DFT results

[ωB97X-D3(BJ)] gaseous ReOF4, name: tetrafluorooxorhenium: Re–O separation = 1.641 Å, Re–F distance (center to ligand) = 1.854 Å, minimum F-Re-F angle = 85 °, largest fluorine–rhenium–fluorine bond angle = 144 °, F–Re–O angle = 108 °
[ωB97X-D3(BJ)] gaseous ReO2F3, name: trifluorodioxorhenium: Re–O distance (center to ligand) = 1.666 Å, center-to-ligand d_min(Re–F) = 1.854 Å, longest Re–F distance from the central atom to a ligand = 1.865 Å, minimum F-Re-F angle = 80 °, largest fluorine–rhenium–fluorine bond angle = 161 °, smallest F–Re–O valence angle = 95 °
[ωB97X-D3(BJ)] gaseous ReO3Br, name: bromotrioxorhenium: Re–O distance (center to ligand) = 1.686 Å, Re–Br separation = 2.372 Å, Br–Re–O angle = 109 °, angle O-Re-O = 110 °
[ωB97X-D3(BJ)] gaseous ReO2Cl2, name: dichlorodioxorhenium: Re–O distance (center to ligand) = 1.681 Å, Re–Cl distance (center to ligand) = 2.241 Å, angle Cl-Re-Cl = 96 °, Cl–Re–O angle = 111 °, angle O-Re-O = 116 °
[ωB97X-D3(BJ)] gaseous ReO2(NMe2), name: (dimethylamido)dioxorhenium: Re–O distance (center to ligand) = 1.689 Å, Re–N separation = 1.876 Å, N–Re–O angle = 120 °, angle O-Re-O = 120 °
[ωB97X-D3(BJ)] gaseous ReOCl2⁻, singlet, anion of: dichlorooxorhenium: Re–O separation = 1.662 Å, Re–Cl distance (center to ligand) = 2.297 Å, angle Cl-Re-Cl = 119 °, smallest Cl–Re–O valence angle = 120 °, largest Cl–Re–O bond angle = 121 °
[PBE0-D3(BJ)] gaseous ReO3(NEtMe): Re-O internuclear separation (center-ligand) = 1.697 Å, Re-N internuclear separation (center-ligand) = 1.895 Å, intrinsic atomic orbital partial charge on the central rhenium = 2.02 e, q(Re) of the central atom from Bader analysis = 2.85 e
[ωB97X-D3(BJ)] gaseous ReO2(NH2), name: amidodioxorhenium: Re–O distance (center to ligand) = 1.684 Å, Re–N separation = 1.893 Å, N–Re–O angle = 121 °, angle O-Re-O = 119 °